{"compound": "monoclinic Co6 Fe3 O16 Si3", "space_group": "C2", "method": "r2SCAN", "largest atomic moment [μB]": 3.59, "lead of parallel spins over the best other order [meV per magnetic atom]": -96}
{"compound": "orthorhombic cuprous cyanide", "space_group": "Cmc2₁", "system": "spin-paired calculation", "method": "r2SCAN", "density [g/cm³]": 3.93, "cohesive energy [eV/atom]": 5.01, "experiment": "CuCN (phase not stated): density = 2.9 g/cm³ (298 K)"}
{"compound": "rhombohedral C1 P1 S1 Ta4", "space_group": "R-3m", "method": "r²SCAN+rVV10", "magnetic moment [μB/atom]": 0.0}
{"compound": "Nb2Ni3Be12Ga2", "space_group": "R-3m", "method": "r2SCAN", "volume [Å³/atom]": 10}
{"compound": "Y5Co2C8Cl2", "space_group": "Pm", "method": "PBE", "volume [Å³/atom]": 16}
{"compound": "Sr2Rh3ZnP4", "space_group": "C222", "method": "r2SCAN", "volume [Å³/atom]": 19}
{"compound": "MnNiAs", "space_group": "P63mc", "method": "PBE", "volume [Å³/atom]": 15}
{"compound": "tetragonal Cl6 K2 Mn1 Ni1", "space_group": "P4/mmm", "method": "r²SCAN+U", "volume [Å³/atom]": 24}
{"compound": "Ca6Ni8Zn15", "space_group": "Fm-3m", "method": "r2SCAN", "formation energy [eV/atom]": -0.2}
{"compound": "tetragonal Be2 Ca1 N2", "space_group": "I4/mcm", "method": "G0W0@r²SCAN", "calculated excess of the least direct gap over the band gap by G0W0, before the exciton [eV]": 0.02}
{"compound": "GeBrCl", "space_group": "C2/m", "method": "rev-vdW-DF2", "formation energy [eV/atom]": -0.8}
{"compound": "orthorhombic Cl6 Fe1 Mn1 Rh1", "space_group": "P2₁2₁2", "method": "r²SCAN+rVV10", "largest altermagnetic splitting [eV]": 0.35, "mean altermagnetic splitting [eV]": 0.066, "lead of the best altermagnetic order over the best other [meV per magnetic atom]": 2.7}